Compound	System	Functional	Remark	Isotropic ⁶⁷Zn hyperfine coupling constant [MHz]	⁶⁷Zn hyperfine tensor eigenvalue closest to zero [MHz]	Intermediate-magnitude principal value of the ⁶⁷Zn hyperfine tensor [MHz]	⁶⁷Zn hyperfine tensor eigenvalue of greatest magnitude [MHz]
low-density a-InGaZnO₄ model with ρ = 5.53 g·cm⁻³	Zn atom (neighbours O at 1.87 and 1.98 Å; nearest metal Ga at 2.96 Å; 1.67 Å from the defect) with the most spin in its sphere at an O vacancy (charge +1; the missing O was bonded to 2 In, 1 Ga and 1 Zn; nearest metals Zn at 1.7 Å, Ga at 1.9 Å, In at 2.3 Å, In at 2.7 Å and Zn at 3.8 Å)	DFT-r2SCAN	not checked against measurements; a learned potential made the glass; the isotropic part lacks core polarization; this form is never the stable one in HSE06	446	435	436	467